Simulation summary

GGA-PBEsol run on TcAl₂ intermetallic (P6₂22) finished: phonon-limited resistivity at 300 K along the best direction = 37.73 μΩ cm, ratio of the highest to the lowest resistivity by direction = 1.59, phonon-limited resistivity at 77 K by Ziman's formula = 6.21 μΩ cm, rise of the phonon-limited resistivity with temperature at 300 K = 0.387 % per K, Drude lifetime of the electrons at 300 K = 12.6 fs, plasma energy in PBEsol = 2.79 eV
r²SCAN run on lithium scandium titanium carbide (Li₅Sc₂Ti₆C₃) (R-3m) finished: density = 2.73 g/cm³, energy above competing phases = 45 meV/atom, cohesive energy = 4.55 eV/atom, states at Fermi level = 0.56 per eV per atom
r²SCAN run on titanium vanadium oxide (TiVO₄) (Aem2) (remark: the magnetic order is undecided) finished: largest atomic moment = 0.74 μB, magnetisation = 0.17 T, lead of parallel spins over the best other order = 0.0 meV per magnetic atom
r²SCAN run on Co3NiB2 (Pma2) finished: volume = 8.6 Å³ per atom